When a Ga atom (bonded to 5 O; 2.42 Å from the defect) at an O vacancy (charge +2; the missing O was bonded to 3 Ga; nearest metals Ga at 1.8 Å, Ga at 2.1 Å, Ga at 2.4 Å, Ga at 2.8 Å and Ga at 3.3 Å) in amorphous Ga2O3 is calculated with HSE06 on r²SCAN geometries (remark: such values missed their lab check; a learned potential made the glass; the structure isn't a minimum in HSE06; includes a lasting rearrangement of the glass), the quadrupole coupling C_Q of ⁷¹Ga is 20.0 MHz.
We ran HSE06 on r²SCAN geometries on a Ga atom (bonded to 4 O; 3.85 Å from the defect) at an O vacancy holding two H (charge 0; as two H on metals; the missing O was bonded to 3 Ga; nearest metals Ga at 2.0 Å, Ga at 2.1 Å, Ga at 2.5 Å, Ga at 3.4 Å and In at 3.5 Å) in In-Ga-O in the amorphous phase (In:Ga at. ratio 1:5) (remark: such values missed their lab check; a learned potential made the glass; the sign means little, as η is near 1) and found that its quadrupole coupling C_Q of ⁷¹Ga is -14.3 MHz.
We ran HSE06 on r²SCAN geometries on a Ga atom (bonded to 4 O at 1.80 to 1.88 Å) in Ga-Zn-O in the amorphous phase (Ga:Zn at. ratio 5:1) (defect-free, quenched sample 8) (remark: such values missed their lab check; a learned potential made the glass) and found that its quadrupole coupling C_Q of ⁷¹Ga is 21.6 MHz.
When a Ga atom (bonded to 4 O; 3.63 Å from the defect) at an O vacancy holding one H (charge +1; as H on metal; the missing O was bonded to 1 In, 1 Ga and 2 Zn; nearest metals Zn at 1.9 Å, Zn at 1.9 Å, In at 2.2 Å, Ga at 2.5 Å and Ga at 3.6 Å) in amorphous In-Ga-Zn-O (In:Ga:Zn = 1:4:1) is calculated with DFT (r2SCAN) (remark: such values missed their lab check; a learned potential made the glass), the quadrupole coupling C_Q of ⁷¹Ga is 28.4 MHz and the field-gradient asymmetry η is 0.23.